Simulation summary

Formula & Symmetry & Functional & Energy of mixing from NiCu6 and PtCu6 in the C2/m structure [meV/atom] \\
\hline
NiPtCu12 & P-1 & GFN1-xTB (tight binding) & -9.490 \\